Simulation summary

InAlTeS2 (space group Cm)
functional: r2SCAN+D3(BJ)
average bond length from S to its 2 closest atoms: 2.379 Å
average bond length from Te to its 2 closest atoms: 2.650 Å

InAlS₃ (space group C2/m)
functional: r2SCAN+D3(BJ)
average bond length from S to its 2 closest atoms: 2.351 Å

Ag4Al4S5O3 (space group P1)
functional: HSE
average bond length from S to its 2 closest atoms: 2.269 Å

ordered Al₂Te₀.₅S₂.₅ (space group P1)
functional: r²SCAN
average bond length from S to its 2 closest atoms: 2.279 Å